Simulation summary

compound & space group & system & theory & remark & density of states within about 0.4 eV of the Fermi level [states/eV per atom] \\
\hline
MoNbS₄ & P6̄m2 & neutral vacant Mo site, 24-site supercell & PBE+D3(BJ) & - & 0.713 \\
monoclinic tantalum trisulphide & - & Se substitutional on S (site 6 of 9), sublattice concentration 1/36 & optB88-vdW & - & 0.126 \\
GaAl₅PAs₅ & P3m1 & neutral vacant Al site (site 5 of 5), 36-site supercell & PBE & - & 0.354 \\
Hf₃CN₂ & P3̄m1 & B substitutional on C, sublattice concentration 1/4 & PBEsol & - & 0.257 \\
Hf₅Al₂C₃ & C2/m & Cd substitutional on Al, sublattice concentration 1/6 & PBE & - & 0.338 \\
Zn2C & Pnnm & Pt substituting for Zn, 1 in 16 & AM05 & - & 0.148 \\
C15 ZrMo₂ & Fd3̄m & Sc substitutional on Zr, sublattice concentration 1/8 & r2SCAN & - & 0.619 \\
WMoC & P2₁2₁2 & - & PBEsol & doubtful: the average over energy may be far from the value at the Fermi level itself, and can even change the other way & 0.517 \\
ordered PtS₀.₅Se₁.₅ & P2/m & - & rev-vdW-DF2 & - & 0.204 \\
Zr3NbN4 & Cmmm & - & PBEsol & - & 0.354 \\
Cu2Al3 & P-3m1 & - & r2SCAN+D3(BJ) & - & 0.222 \\
C₂Si₃ & Cm & - & r2SCAN & - & 0.108 \\